- SSe3Sr4 [Pmmm, #47]: r²SCAN crystal density 4.279 g/cm³, ⟨dNN⟩ 3.088 Å, cell parameter a 4.393 Å, b-axis length 6.221 Å, c 8.795 Å, mean separation ⟨d⟩ between strontium and its 6 closest neighbors 3.109 Å
- Ga2MnO3S [P1, #1]: HSE (remark: not the ground state) crystal density 4.236 g/cm³, ⟨dNN⟩ 1.936 Å, cell parameter a 4.729 Å, b-axis length 5.133 Å, c 5.367 Å, mean separation ⟨d⟩ between sulfur and its 3 closest neighbors 2.356 Å